First-principles data

When a He interstitial in rhodium aluminide (Pm-3m) (alternative low-energy site, He coordinated by 1 Al, 1.05 Å from the nearest ideal Al position) is calculated with DFT-r2SCAN, the He vibrational energy ħω (lowest of three modes, frozen host lattice) is 58 meV, the energy quantum of the second-highest of the three localised helium vibrations with the host held fixed is 59 meV and the highest vibrational mode energy ħω of He (host atoms fixed) is 124 meV.
When one He atom captured by the N monovacancy in zirconium nitride (Fm-3m) (He coordinated by 3 Zr and 3 N) is calculated with DFT-r2SCAN, the He vibrational energy ħω (lowest of three modes, frozen host lattice) is 48 meV, the energy quantum of the second-highest of the three localised helium vibrations with the host held fixed is 78 meV and the highest vibrational mode energy ħω of He (host atoms fixed) is 78 meV.
We ran DFT-r2SCAN on interstitial He in Ti2N (P42/mnm) (most stable site without zero-point energy, He next to 4 Ti and 1 N) and found that its He vibrational energy ħω (lowest of three modes, frozen host lattice) is 38 meV, its energy quantum of the second-highest of the three localised helium vibrations with the host held fixed is 45 meV and its highest vibrational mode energy ħω of He (host atoms fixed) is 96 meV.
When interstitial He in CoSi (P213) (another low site, He next to 1 Co and 3 Si, 1.51 Å from the nearest ideal Co site) is calculated with DFT-r2SCAN, the He vibrational energy ħω (lowest of three modes, frozen host lattice) is 46 meV, the energy quantum of the second-highest of the three localised helium vibrations with the host held fixed is 89 meV and the highest vibrational mode energy ħω of He (host atoms fixed) is 89 meV.